Fe<sub>6</sub>GaIn<sub>4</sub>MnO<sub>18</sub> [Pnnm] | r2SCAN+U+rVV10 | ΔE<sub>f</sub> -1.81 eV per atom
FeHfS<sub>5</sub>Zr [P2<sub>1</sub>/m] | r2SCAN+rVV10 | ΔE<sub>f</sub> -1.46 eV per atom
Ga<sub>5</sub>W<sub>2</sub> [P4/mbm], no spin | r2SCAN | ΔE<sub>f</sub> 0.04 eV per atom
V3O4 [P2] | r2SCAN+U | ΔE<sub>f</sub> -2.37 eV per atom